Computed values

Task: estimate the TPSS result for Ge4SSe7 (space group Pm) (remark: doubtful: it includes the strain energy of another functional's geometry).
Answer: formation enthalpy -0.2 eV atom⁻¹

Task: estimate the SCAN result for WMoSe3Te (space group P3m1) (remark: doubtful: it includes the strain energy of another functional's geometry).
Answer: formation enthalpy -0.4 eV atom⁻¹

Q: What does DFT-PBE give for VRuP6 (space group P-1)?
A: The formation enthalpy is -0.4 eV atom⁻¹.

Task: estimate the PW91 result for YSc2N3 (space group P-3m1) (remark: doubtful: it includes the strain energy of another functional's geometry).
Answer: formation enthalpy -1.9 eV atom⁻¹

Q: What does SevenNet-0 (machine-learned potential) give for CaTiS3 (space group P4mm)?
A: The formation enthalpy is -1.5 eV atom⁻¹.

Q: What does DFT-r2SCAN give for ScGaO3 (space group P63cm)?
A: The formation enthalpy is -3.0 eV atom⁻¹.

Q: What does revPBE give for RuCo2Ag (space group P3m1) (remark: doubtful: it includes the strain energy of another functional's geometry)?
A: The formation enthalpy is 0.3 eV atom⁻¹.

Q: What does PBE+U give for Mn3CrSiO7 (space group P63)?
A: The formation enthalpy is -2.4 eV atom⁻¹.